First-principles data

According to DFT-r2SCAN, the (210) surface plane of Li4LaPd2 [P4_2/mnm] has a surface energy per unit area of 0.74 J/m2.
According to r²SCAN+U+rVV10, the (110) surface plane of NiGeO3 [C2/c] has a surface energy per unit area of 1.24 J/m2.
At the DFT-r2SCAN level, the (110) surface plane of HfSb [P2_13] shows a surface energy per unit area of 1.21 J/m2.
At the DFT-r2SCAN level, the (101) surface plane of MgRu2O6 [P4_2/mnm] shows a surface energy per unit area of 1.34 J/m2.
According to DFT-r2SCAN, the (0001) surface of Rh7B3 [P63mc] has a surface energy per unit area of 2.12 J/m2.
According to r²SCAN+rVV10, the (001) surface plane of ordered Ta1.5Nb0.5Se [P4mm] has a surface energy per unit area of 0.28 J/m2.
According to DFT-r2SCAN, the (1-10) surface plane of Ag16Ga8B8OS31 [P1] has a surface energy per unit area of 0.35 J/m2.
At the r²SCAN+rVV10 level, the (021) surface plane of Cu2ZnGeTe3S [Cm] shows a surface energy per unit area of 0.53 J/m2.